{"formula": "Na6Si2O7", "sg": "C2/m", "xc": "r²SCAN", "mean atomic volume [Å^3/atom]": 14.1}